Calculations on a Li substitutional on Cd in Mg2Cd3Se5 [I-4m2, tetragonal] (4e site (0, 0, 0.2)) with r2SCAN+rVV10 with HSE06 band edges (remark: further charges may be stable) yield an E_ZPL (electron capture, initial charge 0) of 1.83 eV, an E_rel (e⁻ capture at q = 0) of 0.49 eV, a mean phonon energy of the q → q − 1 electron-capture transition with q = 0 of 21 meV, a lower limit of the Huang-Rhys parameter for electron capture at q = 0 of 22.7, a classical energy barrier to non-radiative electron capture by the defect in charge state 0 of 0.93 eV and a peak emission energy Eem for electron capture at charge 0 (if radiative) of 1.34 eV. With HSE06, we obtain for the (100) half-Heusler HfRhSb surface (outermost layer a half layer of Rh, subsurface HfSb, from the bulk band edges) an E_vac − E_VBM of 4.34 eV.